DFT results

## amorphous InGaZnO4 of low density (5.53 g/cm³), 12 non-hydroxyl O atoms (those within 4 Å of the defect) at interstitial H (charge -1; as a hydroxyl; nearest metals Zn at 2.4 Å, Zn at 2.4 Å, Ga at 2.5 Å, In at 2.9 Å and Ga at 2.9 Å)
r2SCAN meta-GGA results
remark: not checked against measurements; a learned potential made the glass; metals trap two of the electrons, and in HSE06 such forms are almost never as stable as charge +1; includes a lasting rearrangement of the glass; without the cell's charged background, about 0.2 eV higher per unit of positive charge
site-averaged initial-state O 1s CLBE shift relative to the same sites without the defect: -0.05 eV

## rutile germanium oxide in P42/mnm, silicon replacing germanium, charge 0
r2SCAN meta-GGA results
average partial charge from Bader analysis of 6 oxygen atoms 1.8 Å away from the defect center: -1.40 e
average partial charge from Bader analysis of 2 germanium atoms 2.8 Å away from the defect center: 2.58 e
average partial charge from Bader analysis of 4 oxygen atoms 3.4 Å away from the defect center: -1.29 e
average partial charge from Bader analysis of 3 germanium atoms 3.4 Å away from the defect center: 2.58 e
average partial charge from Bader analysis of 2 oxygen atoms 5.2 Å away from the defect center: -1.29 e

## HfZrO4 in Pc, C on O's site next to C on O's site, polar orthorhombic phase, Hf and Zr in alternate (001) planes, charge +2, at a 3-fold site of O, C1 symmetry, atom: one of the defect's two C, with 1 C, 2 Hf and 1 Zr as neighbours
r2SCAN meta-GGA results
ωE (stiffest axis, all other atoms clamped): 1356 cm-1
ν̃_E (intermediate-stiffness axis, all other atoms fixed): 583 cm-1
Einstein wavenumber along the softest principal axis (all other atoms fixed): 349 cm-1

## Ru(0001) at full monolayer H* coverage on fcc sites, reaction Ru(EtCp)2 → Ru(EtCp)* + EtCp* (Ru(EtCp)2 = bis(ethylcyclopentadienyl)ruthenium), 1.01 nm² cell
rev-vdW-DF2//r2SCAN+rVV10 results
remark: r2SCAN+rVV10 missed its lab check on barriers; crowded by its periodic images; the saddle may be that of another motion
Ea from the adsorbed state: 2.07 eV
transition-state energy relative to the separated reactants: 1.23 eV

## bulk InP (F-43m) in which 3.7% of the phosphorus sites are occupied by silicon (impurity density 7.3×10²⁰ cm⁻³), periodic array of neutral dopants, at the undoped r2SCAN+rVV10 lattice, no spin-orbit coupling
HSE06 on r2SCAN geometries results
remark: not checked against measurements
band velocity renormalization v/v_undoped at the Fermi surface (corrected for Brillouin-zone folding): 0.99
Bloch character of the unfolded band at the Fermi energy: 73 %
Si character of the band at the Fermi surface: 10 %
pre-doping band weight on the replaced atom at EF: 2.7 %

## h-BN in P63/mmc, N on B's site next to interstitial H, at the measured lattice, charge +1, C3v symmetry, local vibrational mode: the only one, mainly a stretch of N-H
r2SCAN meta-GGA results
H→D isotope shift of the defect's harmonic vibrational frequency: -759.4 cm-1
ratio of harmonic wavenumbers before and after replacing the H atom in the defect with deuterium: 1.354
Δω_harm (¹⁴N → ¹⁵N at the defect N): -7.9 cm-1

## Si dangling bond with two Si and one O back bonds near the Si(001)/HfO2 interface, 0.6 Å into the Si from interface 2, the lower (001) face of Si against HfO2, total charge +1, reaction: Si-H + H in a bond of the channel → bare Si + H2
HSE06 hybrid DFT results
remark: one path at one site in one model; this method missed its lab check
EIS − [E(DB⁰) + E(H2, gas) + E(h⁺ at Si VBM)]: -0.66 eV
saddle-point energy measured from the separated neutral dangling bond, H2 in vacuum and a hole at the valence band maximum of silicon: 0.42 eV
final-state energy relative to the isolated neutral dangling bond, gas-phase H2 and a hole at the Si VBM: -0.32 eV

## amorphous SiO2 with 4.1 OH per 100 Å² of surface, Mo(CO)6 adsorbed on a full inhibitor layer of trimethoxy(propyl)silane (bound by Si(nPr)(OMe)3 + H* → SiC5H13O2* + CH4O; 2.8 per nm²), less one molecule per cell,, 1.45 nm² cell, gas at 10 Pa
transition-state theory on r2SCAN+rVV10 results
remark: not checked against measurements; one patch of a glass that a learned potential made; the slab has a lower form; with estimated vibrations
lg θeq for molecular adsorption at 250 °C, with no reactions considered: -6.3

## indium- and yttrium-codoped wurtzite AlN, with 8.33% and 8.33% of cation sites occupied, respectively, stress-free, one quasi-random Al40In4Y4N48 cell, single domain
DFT-LDA results
remark: not checked against measurements
elastic stiffness C11: 333 GPa
elastic stiffness C12: 142 GPa
elastic stiffness C13: 116 GPa
elastic stiffness C33: 317 GPa
elastic stiffness C44: 94 GPa

## Ge–Si bond-breaking reaction in the etching of SiGe by aqueous HF2⁻ with NH4⁺, modeled by the Ge(SiH3)(OH)2-SiH3 cluster, 3 further explicit waters, etchant at 1 mol/L, its parts already together, associative path
r2SCAN-D4/SMD//B3LYP-D4 results
remark: this method missed its lab check; the change with temperature is unreliable; ωB97M-V's barriers for Ge and SiGe are far above those from measured etch rates
lg(k/s⁻¹) per bond from Eyring theory at 80 °C and c(preassociated etchant) = 1 mol/L: -7.6

## amorphous Ga2O3, O atom (bonded to 3 Ga; 3.28 Å from the defect) at interstitial H (charge -1; as a hydroxyl; nearest metals Ga at 2.4 Å, Ga at 2.6 Å, Ga at 2.7 Å, Ga at 2.8 Å and Ga at 2.9 Å)
r2SCAN meta-GGA results
remark: not checked against measurements; a learned potential made the glass; metals trap two of the electrons, and in HSE06 such forms are almost never as stable as charge +1; includes a lasting rearrangement of the glass; without the cell's charged background, about 0.2 eV higher per unit of positive charge; with the core hole its sign may differ
initial-state contribution to the O 1s binding energy shift from the average over O atoms in the defect-free film: 0.03 eV
initial-state ΔBE(O 1s) vs. the same atom without the defect: -0.35 eV

## β-Si3N4(0001) with 6.0 Si-H and 6.0 NH per nm², band of the bend of NH bonded to two Si (mixed with the antisymmetric Si-N stretch of NH bonded to two Si; 9 modes per cell), 1.5 nm² cell
r2SCAN+rVV10 results
remark: not checked against measurements
infrared intensity I⊥ (per cell, field perpendicular to the surface plane): 160 km/mol

## free-standing (100) slab of tetragonal (P42/nmc) HfO2 with 7 cation layers, indexed on a 3.6 × 3.6 × 5.2 Å cell, bare
r2SCAN+rVV10 results
remark: this method missed its lab check
interlayer relaxation between cation layers 1 and 2 relative to the bulk (numbered from the surface, averaged over both faces): -29.6 %
interlayer relaxation between cation layers 2 and 3 relative to the bulk (numbered from the surface, averaged over both faces): 24.4 %
interlayer relaxation between cation layers 3 and 4 relative to the bulk (numbered from the surface, averaged over both faces): -6.1 %

## amorphous In-Ga mixed oxide with a molar In-to-Ga ratio of 1:1, O atom (bonded to 1 In and 3 Ga at 1.87 to 2.30 Å), defect-free, quenched sample 2
r2SCAN meta-GGA results
remark: such values missed their lab check; a learned potential made the glass
electric quadrupole coupling constant C_Q of the O-17 nucleus: 3.39 MHz
electric field gradient asymmetry parameter: 0.80

## Mo(C2H5)F3* → Mo(C2H5)F2* + F* on Mo(110)
rev-vdW-DF2 results
remark: this method puts whole depositions too far uphill
ΔrE for separately adsorbed species: -0.04 eV

## TiNi2Cu in Pmmn, averaged over orientations, single crystal with fully diffuse surfaces, with the a axis shorter than b
PBEsol + a Boltzmann size-effect model results
remark: not checked against measurements; its bulk resistivity comes from a calculation that missed its lab check
line resistivity at 295 K (5 nm CD, aspect ratio 1): 45.6 μΩ·cm
line resistivity at 295 K (10 nm CD, aspect ratio 1): 31.0 μΩ·cm
line resistivity at 295 K (20 nm CD, aspect ratio 1): 23.6 μΩ·cm
line resistivity at 295 K (50 nm CD, aspect ratio 1): 19.3 μΩ·cm

## aqueous complexation reaction [Co(H2O)6]³⁺ + HO2⁻ = [Co(HO2)(H2O)5]²⁺ + H2O, ligand, in any protonation state: peroxide
ωB97M-V/C-PCM//B3LYP-D4 with no outer waters results
remark: the same calculation in ωB97M-V/SMD missed its lab check; a ligand is largely a radical, so the oxidation state is only formal
log₁₀ K_bind (25 °C): 56.5

## alpha-Al2O3 in R-3c, Si on Al's site next to interstitial H, charge 0, C1 symmetry, local vibrational mode: the 2nd highest of 3, a bend or wag of H across its bond to Si
r2SCAN meta-GGA results
remark: the structure may be metastable in r2SCAN
harmonic vibrational frequency: 1197 cm-1
harmonic LVM frequency ω with ³⁰Si instead of ²⁸Si as the defect Si atom: 1196 cm-1

## Al2O3/As-terminated GaAs(001), O atom (bonded to 3 Al at 1.72 to 1.86 Å; 5.9 Å into the amorphous Al2O3 from the interface) in a stack
HSE06 ΔSCF results
remark: atoms' shifts narrowly missed their lab check; one small model of the interface
core-level shift (CLS) of O 1s from its mean binding energy at interior sites of the amorphous Al2O3: -0.02 eV

## gas-phase reaction InCl3(thf) → InCl3 + THF, thf: tetrahydrofuran
a collision-limit estimate on ωB97M-V//PBE0-D3(BJ) results
remark: not checked against measurements
log10 k∞ (s⁻¹), upper bound, 200 °C: 5.5
log10 k∞ (s⁻¹), upper bound, 300 °C: 7.7
log10 k∞ (s⁻¹), upper bound, 400 °C: 9.2

## sublimation 1/2 In2(C2H6NO)2(Me)4(s) → InC4H12NO(g) (C2H6NO has SMILES CN(C)[O-]), molecular crystal, space group P21/c, 2 formula units per primitive cell, hypothetical packing copied from the Ga analogue
PBE0-D4//rev-vdW-DF2 results
remark: the same calculation in rev-vdW-DF2 missed its lab check on differences between like compounds; the real compound may be bridged, and far less volatile
static sublimation energy without vibrational contributions: 128.7 kJ/mol
latent heat of sublimation at 298 K: 122.2 kJ/mol

## F⁻-induced Ge–Si bond scission in the SiGe model cluster Ge(SiH3)2(OH)-SiH3 in water, 3 further explicit waters, etchant at 1 mol/L, associative path
r2SCAN-D4/SMD//B3LYP-D4 results
remark: this method missed its lab check
G(reactant complex) − G(separated reactants) at 25 °C: 17.5 kJ/mol
Gibbs free energy of the first intermediate (adduct) relative to the separated reactants at 25 °C: 36.4 kJ/mol
free energy of the second transition state (Ge–Si bond breaking) relative to the isolated reactants at 25 °C: 140.8 kJ/mol
Gibbs free energy of the second intermediate (bond cleaved, new group on the central atom) relative to the separated reactants at 25 °C: 129.9 kJ/mol
relative Gibbs energy of the third transition state (hydrogen transfer, 25 °C, separated reactants = 0): 127.1 kJ/mol
product-complex free energy at 25 °C, referenced to the free reactants: 33.9 kJ/mol

## GeSi3 in P-4m2, indium replacing silicon, an ordered alloy, on the 2g site with 2 Si + 2 Ge neighbours at a mean 2.38 Å, with the pure elements as reservoirs
rev-vdW-DF2 with HSE06 band edges results
remark: not checked against measurements
defect formation energy with EF halfway between the VBM and CBM: 1.27 eV
favored charge state for the Fermi level at the gap center: -1 e

## ZnO:Sb (P6_3mc, N_Sb = 8.8×10²⁰ cm⁻³, substitutional on 2.08% of the Zn sublattice), periodic array of neutral dopants, at the undoped r2SCAN lattice, site symmetry 3m, no spin-orbit coupling
LAK on r2SCAN geometries results
remark: not checked against measurements; another form is close in energy, and other methods may prefer it
EF − EC (undoped host with the same number of electrons in jellium): 1.026 eV

## free-standing (112) slab of tetragonal (P42/nmc) ZrO2 with 8 cation layers, indexed on a 3.6 × 3.6 × 5.2 Å cell, at +1.5% biaxial strain, bare
PBEsol on r2SCAN+rVV10 geometries results
remark: not checked against measurements; it may have no barrier to the lower form; only metastable
surface energy γ (mean of both faces, relative to the equally strained crystal): 1.57 J/m²
energy with respect to strain-free monoclinic bulk (P21/c): 563.1 meV per cation
magnitude of the vacuum-level offset between the two faces: 0.00 eV

## Cu_n cluster (n = 3) on Si(100)-(2×1) precovered with one NH2 + H pair per dimer, all NH2 on a single side of the dimer row, unreacted with the surface
DFT (PBEsol) results
remark: the same calculation in r2SCAN+rVV10 missed its lab check; may include a change of the surface itself; an atom lies within the surface; rests on an intact structure that is metastable against reacting with the surface; the flat form may be barely stable, or a saddle
energy of the heaped or upright form less the flat-lying form: 0.20 eV

## bixbyite indium sesquioxide in Ia-3, beryllium replacing indium, on the In site with 6 O neighbours at a mean 2.19 Å, net spin 1 μB at charge 0 and 0 μB at charge -1
HISS results
remark: the same atoms are lower as another defect; the host also self-traps holes; such values missed their lab check
vertical emission energy for recombination of a valence band hole with the defect in charge state -1: 0.44 eV
E_opt (vertical), hole photoionization to the valence band from charge 0: 2.96 eV

## boron-doped wurtzite AlN, 8.33% of cation sites, column-ordered along the c direction, stress-free, Al44B4N48 cell, single domain
r2SCAN+rVV10 results
remark: not checked against measurements
elastic stiffness C11: 425 GPa
elastic stiffness C12: 145 GPa
elastic stiffness C13: 113 GPa
elastic stiffness C33: 393 GPa
elastic stiffness C44: 130 GPa

## fifth transition state in the aqueous cleavage of the Si-N bond of Si(NH2)3-N(SiH3)2 (a cluster model of silicon nitride) by HF with HCl, 3 further explicit waters, etchant at 1 mol/L, its parts already together, associative path; at this point: 2 H transfers
B3LYP-D4/C-PCM results
d(Si–N) for the bond to the leaving group: 2.007 Å
absolute value of the imaginary frequency: 978 cm-1

## transition state for the gas-phase reaction of Si(OCH3)3(CH2CH2CH3) with Si(OH)(OSiH3)3 to give Si(OCH3)2(CH2CH2CH3)(OSi(OSiH3)3) and CH3OH, singlet path; second reactant: a molecular model of a lone silanol; surface modeled: silica
ωB97X-D3(BJ) results
length of the developing hydrogen–oxygen bond: 1.14 Å
Mayer's bond order for the nascent hydrogen-oxygen bond: 0.54

## 4H-SiC in P63mc, interstitial B, in its lowest form at each charge
HSE06 hybrid DFT results
remark: not checked against measurements
E_f(strained) − E_f(unstrained) for q = +2 at EF = E_VBM, hydrostatic ΔV/V0 = -1.5%: 58 meV
E_f(strained) − E_f(unstrained) for q = +2 at EF = E_VBM, hydrostatic ΔV/V0 = +1.5%: -57 meV
strain-induced shift in formation energy under -2% in-plane biaxial strain on (001), q = +2, EF = E_VBM: 123 meV
strain-induced shift in formation energy under +2% in-plane biaxial strain on (001), q = +2, EF = E_VBM: 194 meV
ΔEf (q = +2, EF = E_VBM) at -1% strain under uniaxial stress along [100]: 129 meV
ΔEf (q = +2, EF = E_VBM) at +1% strain under uniaxial stress along [100]: 76 meV

## clean W(110), tetrakis(dimethylamido)hafnium adsorbed on a full inhibitor layer of methanethiol (bound by MeSH → CH3S* + ½ H2; 8.1 per nm²), less one molecule per cell,, 1.48 nm² cell
r2SCAN+rVV10 results
remark: not checked against measurements; the reference layer relaxed to a lower form
molecular ΔE_ads (negative for binding): -0.83 eV